| Compound | Space group | System | Theory | Remark | Quadrupolar coupling constant of ⁹¹Zr [MHz] | ∫(ρ↑ − ρ↓) dV over the atom's Voronoi cell [electrons] |
|---|---|---|---|---|---|---|
| monoclinic ZrO2 | - | substitutional Ti impurity at the Zr site complexed with the O self-interstitial (Ti_Zr–O_i), charge -1, spin 1/2, about C1 symmetry, nucleus: Zr with 8 O at 2.07 to 2.35 Å, 2.13 Å from the atom with the most spin | PBEsol on HSE06 geometries | this charge is never the stable one | 25.2 | -0.012 |
| ordered Hf0.5Zr0.5O2 | Pc | substitutional Sr impurity at the Hf site (Sr_Hf), polar orthorhombic phase, Hf and Zr in alternate (001) planes, charge -1, spin 1/2, about C1 symmetry, nucleus: Zr with 7 O at 2.03 to 2.29 Å, 4.01 Å from the atom with the most spin | PBEsol on HSE06 geometries | this charge is never the stable one | 23.5 | 0.010 |